Calculated properties

Calculations on a vanadium substitutional on In in bixbyite indium oxide (In site, CN = 6 (O), d$_{avg}$ = 2.19 Å, M = 0 μB (q = +2), 1 μB (q = +1)) with DD-r²SCAN (remark: such values missed their lab check) yield a relaxation energy (charge +2, from the geometry of charge +1) of 1.05 eV, a Huang Rhys factor (charge +2, from the geometry of charge +1) of 26, an effective phonon energy (charge +2, along the +2/+1 configuration coordinate) of 37 meV, a relaxation energy (charge +1, from the geometry of charge +2) of 1.23 eV, a Huang Rhys factor (charge +1, from the geometry of charge +2) of 32 and an effective phonon energy (charge +1, along the +2/+1 configuration coordinate) of 34 meV.
Calculations on H$_\text{i}$-N$_\text{O}$ in monoclinic hafnium oxide (charge +1, spin 1/2, on the O site with 3 Hf at a mean 2.08 Å, about C1 symmetry, nucleus: O with 4 Hf at 2.16 to 2.30 Å and 1 H at 2.38 Å, 2.87 Å from the atom with the most spin) with HSE06 (remark: this charge is never the stable one) yield a principal ¹⁷O hyperfine value (smallest in size) of -0.62 MHz, a principal ¹⁷O hyperfine value (middle in size) of -0.64 MHz, a principal ¹⁷O hyperfine value (largest in size) of -11.4 MHz and a core-polarization part of the isotropic ¹⁷O hyperfine coupling of 2.79 MHz.
With transition-state theory on rev-vdW-DF2//r²SCAN+rVV10, we obtain for the reaction [C4H10O3P]* + Mo(PhEt)2 → [C4H10O3P]Mo(PhEt)* + PhEt (Mo(PhEt)2 = bis(ethylbenzene)molybdenum) at a full inhibitor layer of butylphosphonic acid (bound by BuPO3H2 + OH* → PC4H10O3* + H2O; 5.4 per nm²) on amorphous Al$_{2}$O$_{3}$ with 7.2×10¹⁴ OH/cm² (1.11 nm² surface unit cell, gas-phase pressure of 10 Pa) (remark: not checked against measurements; crowded by its periodic images; from a constrained structure, not a true saddle; one patch of a glass that a learned potential made; the constraint may raise the top; the reference layer relaxed to a lower form; the separated products may be too high; the slab has a lower form; with estimated vibrations) a log10 of the net rate per site in s⁻¹, ignoring competing reactions (150 °C) of -43.5, a log10 of the net rate per site in s⁻¹, ignoring competing reactions (250 °C) of -35.7 and a log10 of the net rate per site in s⁻¹, ignoring competing reactions (350 °C) of -30.3.
With RPBE//rev-vdW-DF2, we obtain for the splitting of surface-bound Si$_{2}$Cl$_{6}$ into 2 surface-bound SiCl$_{3}$ fragments on silicon-terminated NbSi$_{2}$(10$\bar{1}$2) (remark: the path may rise further; only an estimate, as no saddle converged) an energy of the transition state relative to the gas-phase reactant of 1.07 eV.
Calculations on Rh$_{5}$B$_{4}$ (space group P6$_{3}$/mmc) with r²SCAN+rVV10//rev-vdW-DF2 (remark: not checked against measurements; has imaginary modes) yield a harmonic free energy of formation at 200 °C of -0.441 eV/atom, a harmonic free energy of formation at 300 °C of -0.446 eV/atom and a harmonic free energy of formation at 400 °C of -0.451 eV/atom.
Calculations on gaseous B(CF3)⁺ (doublet, cation of: (trifluoromethyl)boron) with ωB97X-D3(BJ) yield a B-C distance of 1.727 Å.
With rev-vdW-DF2, we obtain for the reaction Ir(CF3C(O)CC(CF3)O)* → Ir* + CF3C(O)CC(CF3)O* on Ir(111) (remark: this method puts whole depositions too far uphill) a reaction energy (each species adsorbed separately) of 0.37 eV.
Calculations on thermal Mo ALD on Mo(110) (MoO$_{2}$(acac)2/purge/O$_{3}$/purge) (doses: 10 Pa for 2 s then 100 Pa for 10 s, with 5 s purges, acac: acetylacetonate) with a mean-field microkinetic model on RPBE//rev-vdW-DF2 (worse than guessing on published processes) (remark: this model missed its lab check; the model has no sink for the precursor's carbon, so any that stays limits growth; saturation is unsure, as dense layers rebuild the surface; no growth of Mo, with solid Mo4O11 favoured; that may be false, as this functional puts deposition too far uphill) yield a net Mo growth per cycle (300 °C) of 0.00 atoms/nm² and a net Mo growth per cycle (400 °C) of 0.00 atoms/nm².